Computed values

Crystal	Symmetry	System	Method	Remark	Result
Cr2TaHfC4	P2/m	-	r2SCAN	not the ground state	mean distance from the Hf site to its 6 nearest neighbours 2.248 Å
AuSr₂LiO₄	P4/mmm	-	TASK	-	electron effective mass 1.46 electron masses
RbNiO6I	P312	at 3 GPa	revTPSS	-	electron effective mass 2.88 electron masses
Co₂NbTaSi₄	P-4m2	-	OFR2	-	formation energy -0.2 eV per atom
Ba2LuBiO6	Fm-3m	-	MACE-MPA-0 (machine-learned potential)	-	volume 16 Å³ per atom
Al₂Ga₃N₂Sb₃	Cm	-	PBEsol	-	volume 20 Å³ per atom
Al₂W₃Ta₂	R-3m	-	PBEsol	-	formation energy 0.0 eV per atom
PbSn2Be2Te5	I4mm	-	PBEsol	-	formation energy 0.0 eV per atom